Simulation summary

formula	system	theory	remark	result
the aqueous cleavage of the Ge-Ge bond of Ge(OGeH3)3-GeH3 (a cluster model of germanium under its native oxide) by water	3 further explicit waters, in pure water, associative path	r2SCAN-D4/SMD//B3LYP-D4	this method missed its lab check; the change with temperature is unreliable; ωB97M-V's barriers for Ge and SiGe are far above those from measured etch rates	log10 of the Eyring rate per bond in s⁻¹ (80 °C, in pure water) -9.7; log10 of the Eyring rate per bond in s⁻¹ (160 °C, in pure water) -7.3
the aqueous oxidation of the Ge-H bond of GeH(GeH3)2-H (a cluster model of germanium) by H2O2 with HCl	3 further explicit waters, etchant at 1 mol/L, its parts already together, one-step oxidation	PBE0-D3(BJ)/SMD//B3LYP-D4	this method missed its lab check; the change with temperature is unreliable; B3LYP-D4 and ωB97M-V disagree, so the saddle may be misplaced; ωB97M-V's barriers for Ge and SiGe are far above those from measured etch rates	log10 of the Eyring rate per bond in s⁻¹ (80 °C, 1 mol/L of preassociated etchant) -3.9
Si–O bond breaking by HF(aq) in the oxide of SiGe modeled as a SiF3-OGe(OH)3 cluster	1 M etchant, 3 more waters treated explicitly, associative channel	LC-ωPBE-D3(BJ)/SMD//B3LYP-D4	this method missed its lab check; the change with temperature is unreliable	log10 of the Eyring rate per bond in s⁻¹ (80 °C, 1 mol/L of etchant) 6.0
Ga–As bond scission in Ga(OH)2(H2O)-AsH2, a molecular model of GaAs, via acidic hydrolysis with H3O⁺ in water	no further explicit waters, etchant at 1 mol/L, hydrolysis	LC-ωPBE-D3(BJ)/SMD//B3LYP-D4	this method missed its lab check; the change with temperature is unreliable; the metal has fewer neighbors than in many solids, so may react far more easily than its film; the metal may hold too few waters; with so few waters the separated reactants lie too high, so the etchant seems too reactive; ωB97M-V's barriers on metals are below measured ones	log10 of the Eyring rate per bond in s⁻¹ (80 °C, 1 mol/L of etchant) 3.6; log10 of the Eyring rate per bond in s⁻¹ (160 °C, 1 mol/L of etchant) 5.5
cleavage of the Si–C bond in SiF3-CH3, a molecular model of low-k organosilicate glass, by aqueous HF + H3O⁺	associative route in 1 M pre-associated etchant with 3 extra explicit solvent waters	r2SCAN-D4/SMD//B3LYP-D4	this method missed its lab check; the change with temperature is unreliable	log10 of the Eyring rate per bond in s⁻¹ (80 °C, 1 mol/L of preassociated etchant) -9.2
the aqueous cleavage of the Zr-N bond of ZrF3-NHZr(OH)3 (a cluster model of the oxidised surface of a nitride of Zr) by H2O2 (keeping its O-O bond)	3 further explicit waters, etchant at 1 mol/L, a path on which the metal first binds the new group	LC-ωPBE-D3(BJ)/SMD//B3LYP-D4	this method missed its lab check; the change with temperature is unreliable; the metal has fewer neighbors than in many solids, so may react far more easily than its film; the metal may hold too few waters; ωB97M-V's barriers on metals are below measured ones; forms with a further bridge, which can be much lower, were left out	log10 of the Eyring rate per bond in s⁻¹ (80 °C, 1 mol/L of etchant) 4.9
reaction of H3PO4 with Si(OH)3–NHBH2 (model compound for SiBN) that cleaves the Si–N linkage in aqueous solution	with 3 extra water molecules treated explicitly, 1 mol L⁻¹ etchant, direct pathway involving no adduct	PBE0-D3(BJ)/SMD//B3LYP-D4	this method missed its lab check; the change with temperature is unreliable; ωB97M-V's Si-N barriers are far below those from measured etch rates	log10 of the Eyring rate per bond in s⁻¹ (80 °C, 1 mol/L of etchant) -3.9; log10 of the Eyring rate per bond in s⁻¹ (160 °C, 1 mol/L of etchant) -2.6
reaction of HBr with In(OH)2(H2O)–SbH2 (model compound for InSb) that cleaves the In–Sb linkage in aqueous solution	reactants plus 3 explicit H2O, preformed etchant complex conc. 1 M, direct non-adduct route	PBE0-D3(BJ)/SMD//B3LYP-D4	this method missed its lab check; the change with temperature is unreliable; a lower path may exist; the metal has fewer neighbors than in many solids, so may react far more easily than its film; the metal may hold too few waters; ωB97M-V's barriers on metals are below measured ones	log10 of the Eyring rate per bond in s⁻¹ (80 °C, 1 mol/L of preassociated etchant) -8.6
splitting of Si(OH)2F-OSi(OH)3 (SiO2 model cluster) at the Si–O bond by H2O2 (its O–O bond remaining unbroken) under aqueous conditions	1 M etchant, 3 more waters treated explicitly, associative channel	PBE0-D3(BJ)/SMD//B3LYP-D4	this method missed its lab check; the change with temperature is unreliable	log10 of the Eyring rate per bond in s⁻¹ (80 °C, 1 mol/L of etchant) -0.4
Si–N bond scission in Si(NH2)3-NHSi(CH3)3, a molecular model of SiCN, via acidic hydrolysis with H3O⁺ in water	1 M etchant, 3 more waters treated explicitly, associative channel	PBE0-D3(BJ)/SMD//B3LYP-D4	this method missed its lab check; the change with temperature is unreliable; probably overstates the barrier, as another protonated group would leave first; ωB97M-V's Si-N barriers are far below those from measured etch rates	log10 of the Eyring rate per bond in s⁻¹ (80 °C, 1 mol/L of etchant) 5.4; log10 of the Eyring rate per bond in s⁻¹ (160 °C, 1 mol/L of etchant) 6.6
aqueous cleavage of the Si-N bond of Si(OH)3-N(SiH3)2 (a cluster model of silicon nitride) by HO2⁻ (keeping its O-O bond)	1 M etchant, 3 more waters treated explicitly, associative channel	PBE0-D3(BJ)/SMD//B3LYP-D4	this method missed its lab check; the change with temperature is unreliable; ωB97M-V's Si-N barriers are far below those from measured etch rates	log10 of the Eyring rate per bond in s⁻¹ (80 °C, 1 mol/L of etchant) 1.3
Ge-Si bond oxidation by H2O2 + NH3 in water (SiGe, cluster model GeH2(SiH3)-SiH3)	3 additional explicit water molecules, 1 M preassociated etchant, stepwise oxidation	r2SCAN-D4/SMD//B3LYP-D4	this method missed its lab check; the change with temperature is unreliable; the vibrations don't confirm a saddle; ωB97M-V's barriers for Ge and SiGe are far above those from measured etch rates	log10 of the Eyring rate per bond in s⁻¹ (80 °C, 1 mol/L of preassociated etchant) 0.2